{"compound": "transition state for diffusion of F into the Si-terminated C49-TiSi2(021) surface", "system": "axes a < c < b, the most weakly bound atom of an adsorbed layer of 9.8 F atoms/nm² (8 per cell), with the others left on the surface, between its most stable site up to 2.37 Å deep and that 2.37 to 4.73 Å deep", "method": "rev-vdW-DF2", "remark": "the real surface would probably be partly covered by its own adatoms; rough, as the saddle is mainly a motion of other atoms; the saddle leads to a state with a displaced host atom", "vibrational frequency of F in the fixed host (lower of two modes across the path) [cm⁻¹]": 233, "vibrational frequency of F in the fixed host (higher of two modes across the path) [cm⁻¹]": 266}
{"compound": "transition state for diffusion of F into the Ni-terminated δ-Ni2Si(100) surface", "system": "axes b < a < c, the most weakly bound atom of an adsorbed layer of 9.6 F atoms/nm² (5 per cell), with the others left on the surface, between its most stable site on the surface and that up to 2.15 Å deep", "method": "rev-vdW-DF2", "remark": "the layer reconstructs the surface, and other reconstructions may be lower; the saddle leads to a state with another adatom moved", "vibrational frequency of F in the fixed host (lower of two modes across the path) [cm⁻¹]": 203, "vibrational frequency of F in the fixed host (higher of two modes across the path) [cm⁻¹]": 214}